Calculated properties

Compound, Symmetry, Case, Theory, Remark, Result, measured
hexagonal molybdenum(III) bromide (MoBr3), No. 193, -, r2SCAN+U+rVV10, -, bulk modulus K 14 GPa, -
stibnite Sb2S3, Pnma, -, a fit to the RPA's screening (on r2SCAN's bands), -, inverse screening length 1.23 Å⁻¹, -
monoclinic U3N5, No. 14, -, r2SCAN, -, theoretical Eg (direct) 0.13 eV, -
CaYTiNbO6, Cc, -, r2SCAN, -, E_f -3.3 eV per atom, -
monoclinic TiVAs2, No. 11, -, PBEsol, -, shear modulus 66 GPa; E 170 GPa, -
tetragonal NiCoAlO4, No. 122, -, r2SCAN, -, theoretical bandgap energy 1.6 eV, -
LaMoN3, Pna21, -, DD-RSH-CAM with spin-orbit coupling, -, theoretical bandgap energy 1.7 eV, -
TiPtCu2, I-4m2, -, r2SCAN, -, density ρ 11.41 g/cm3; E_hull (compound itself excluded from the hull) 44 meV atom⁻¹; atomization energy per atom 5.01 eV per atom; density of states at the Fermi level 0.49 per eV per atom, -
monoclinic MgTaO3, No. 14, -, r2SCAN, -, E_f -3.0 eV per atom, -
orthorhombic Mn3AlAs3, No. 20, -, r2SCAN, -, theoretical bandgap energy 0.6 eV, -
tetragonal Ti2MnAl5, No. 123, -, PBEsol, -, density ρ 4.04 g/cm3; E_hull (compound itself excluded from the hull) 6 meV atom⁻¹; density of states at the Fermi level 0.34 per eV per atom, -
rhombohedral Ba2SrGe2, No. 146, -, r2SCAN, the magnetic order is undecided, magnetization M 0.1 μB/atom, -
orthorhombic RbNaZn2Se3, No. 56, non-spin-polarized, r2SCAN, -, density ρ 4.33 g/cm3; atomization energy per atom 2.84 eV per atom, -
orthorhombic SmMo2Fe10, No. 71, -, r2SCAN, 4f moments left out, maximum on-site magnetic moment 2.95 μB; spontaneous magnetization 1.51 T; magnitude of the spin polarisation of the Fermi-level density of states 29 %; E(lowest non-FM order) − E(FM) 112 meV per magnetic atom, SmMo2Fe10 (I4/mmm): saturation magnetisation = 0.97 T
cubic VGe, No. 198, (210) face, r2SCAN, -, surface energy 1.8 J/m², -
ScNbO4, P21212, -, r2SCAN, -, magnetization M 0.0 μB/atom, -